Computed values

crystal & system & functional & remark & core-level C 1s binding energy (from the vacuum level of the adsorbate-free surface, calibrated to one measured line) [eV] \\
\hline
CH$_{3}$-functionalized a-SiO$_{2}$ with 4.1 Si-CH$_{3}$ sites per nm² & C atom (in a molecule with no bond to the surface; bonded to 2 O and C) of intact adsorbed CF3COOH, θ = 0.69 nm⁻² & HSE06 ΔSCF on r2SCAN+rVV10 geometries & its lab check passed, but had no case like this; one small patch, and a learned potential made the glass; less sure, as electrons probably drifted into a level that the hole pulls down & 295.03 \\